Calculated properties

r2SCAN predicts that Heᵢ in dititanium nitride (Ti₂N) (P4₂/mnm) (in a 1 bar helium atmosphere, barring compound formation) (remark: not checked against measurements) has a log₁₀ solubility of He (He/host atomic ratio) at 100 °C of -48.5, a log₁₀ solubility of He (He/host atomic ratio) at 400 °C of -29.4 and a log₁₀ solubility of He (He/host atomic ratio) at 800 °C of -20.5. PBEsol on rescaled r²SCAN geometries predicts that Heᵢ in Ni₂Al₃ (P3̄m1) (in a 1 bar helium atmosphere, barring compound formation) (remark: not checked against measurements) has a log₁₀ solubility of He (He/host atomic ratio) at 100 °C of -27.9, a log₁₀ solubility of He (He/host atomic ratio) at 400 °C of -18.6 and a log₁₀ solubility of He (He/host atomic ratio) at 800 °C of -14.2.